Calculated properties

At the transition-state theory on optB88-vdW//r2SCAN+rVV10 level, the reaction Hf(NMe2)4 → Hf(NMe2)3* + NMe2* (Hf(NMe2)4 = tetrakis(dimethylamido)hafnium) at a full inhibitor layer of 1,3-dimethylimidazol-2-ylidene (bound by IMe → C5H7N2* + ½ H2; 3.8 per nm²), less one molecule per cell, on pristine Ru(0001) (10 Pa gas pressure, 1.57 nm² cell) (remark: not checked against measurements; from a constrained structure, not a true saddle; the final products' energy is unknown; with estimated vibrations) shows a log10 of the net rate per site in s⁻¹ at 150 °C, ignoring competing reactions of -55.6, a log10 of the net rate per site in s⁻¹ at 250 °C, ignoring competing reactions of -46.3 and a log10 of the net rate per site in s⁻¹ at 350 °C, ignoring competing reactions of -39.9.
At the transition-state theory on optB88-vdW//r2SCAN+rVV10 level, the reaction HfCl4 → HfCl3* + Cl* at a full inhibitor layer of 3-hexyne (bound by hexyne → C6H9* + H*; 2.6 per nm²), less one molecule per cell, on pristine C54-TiSi2(001) (10 Pa gas pressure, 1.57 nm² cell) (remark: not checked against measurements; from a constrained structure, not a true saddle; the product can fall back, so it assumes a further step that takes 1 s; the slab has a lower form; with estimated vibrations) shows a log10 of the net rate per site in s⁻¹ at 150 °C, ignoring competing reactions of -5.7, a log10 of the net rate per site in s⁻¹ at 250 °C, ignoring competing reactions of -4.6 and a log10 of the net rate per site in s⁻¹ at 350 °C, ignoring competing reactions of -3.8.